{"compound": "monoclinic Nb2Ti4C3N3", "space_group": "Pm", "method": "PBEsol", "a-axis lattice constant [angstrom]": 5.283, "cell length b [angstrom]": 3.042, "unit-cell parameter c [angstrom]": 7.478, "β angle of the conventional unit cell [deg]": 90.08}
{"compound": "tetragonal Bi3Ga2In", "space_group": "I-4m2", "method": "PBE", "a-axis lattice constant [angstrom]": 4.647, "unit-cell parameter c [angstrom]": 19.79, "ρ_calc [g/cc]": 6.846, "average nearest-neighbor distance [angstrom]": 2.828, "shortest nearest-neighbor distance [angstrom]": 2.806}
{"compound": "trigonal Se (selenium)", "space_group": "P3121", "system": "Sb(Se) center, with 11.1% antimony", "method": "PBE+D3(BJ)", "a-axis lattice constant [angstrom]": 4.029, "unit-cell parameter c [angstrom]": 5.188, "average bond length at the dopant site (2 nearest neighbors) [angstrom]": 2.671, "change in cell volume per atom [%]": -0.528}
{"compound": "rhombohedral Zr3HfLa4O14", "space_group": "R-3m", "system": "H(O) center (next to 2 Zr), substitution level 1/28", "method": "r2SCAN", "a-axis lattice constant [angstrom]": 7.634, "unit-cell parameter c [angstrom]": 18.76, "average bond length at the dopant site (2 nearest neighbors) [angstrom]": 2.165, "change in cell volume per atom [%]": -0.333}